First-principles data

MgZn5O6 [C2], (100) surface, 9.7 Å film
functional: PBE+D3(BJ)
calculated band gap: 1.53 eV

ordered In0.75Al0.25N [#156], (11-20) surface, slab thickness = 8.6 Å
functional: DFT (PBE)
remark: doubtful: it includes the strain energy of another functional's geometry
surface energy: 1.18 J/m2

ZrSn3S8 [#10]
functional: MACE-MPA-0+D3(BJ) (machine-learned potential)
shear modulus (Hill average): 25.34 GPa
Young's modulus (Hill average): 64.12 GPa

InYAl2N4 [#156], (11-20) surface, slab thickness = 5.1 Å
functional: DFT (PBEsol)
ionization potential: 4.10 eV

TaNbO5 [#11]
functional: HSE06@PBE
calculated band gap: 4.04 eV

W2Mo [Fmmm], (001) surface, 13.5 Å film
functional: MACE-MPA-0 (machine-learned potential)
surface energy: 3.18 J/m2

Hf2Ti5N7 [#2]
functional: DFT (PBEsol)
density of states within about 0.4 eV of the Fermi level: 0.380 states/eV per atom

wurtzite AlN [#186], (10-10) surface, slab thickness = 8.1 Å
functional: DFT (PBEsol)
electron affinity: 3.16 eV
expt.: AlN (wurtzite, P63mc): electron affinity = 1.9 eV (298 K)